Computed values

TaNb in Cmme, no. 67, (010) surface plane, 9.4 Å film by SevenNet-0 (machine-learned potential) → surface energy 2.39 J m-2
GaTe, two-dimensional structure by LDA (remark: doubtful: it includes the strain energy of another functional's geometry) → ΔEf -0.26 eV/atom
Au₃Al₂GaTe₆ in Cm, no. 8 by PBEsol → D_calc 6.784 g cm⁻³, average distance from each atom to its closest neighbor 2.638 angstrom, cell parameter a 7.714 angstrom, b lattice parameter 13.38 angstrom, c-axis lattice parameter 7.479 angstrom, cell angle beta (conventional cell) 110.1 degrees
Cu₂Sb, (001) slab, about 12 Å thick by r2SCAN → vacuum work function 4.71 eV
GaAl2As3 in I-4m2 by PET-OMat-S (machine-learned potential) → volume 23.6 A^3/atom
Ru₂Al₃, (001) slab, about 7 Å thick by r2SCAN → vacuum work function 3.40 eV
WSTe in R3m, no. 160, two-dimensional structure, 4 layers by LDA → cleaving energy 0.55 J m-2
MnFe2Pt in Pmm2 by SCAN → DOS within ~0.4 eV of EF 0.677 states/eV per atom, spin polarisation near the Fermi level -50.82 %, largest on-site spin moment 3.726 μ_B